Calculated properties

r2SCAN meta-GGA gives Bi2Si2O7 [No. 12] (at 12 GPa) a mean atomic volume of 11.9 Å^3/atom. optB88-vdW gives In3PAsSb [Imm2] a mean atomic volume of 31.1 Å^3/atom.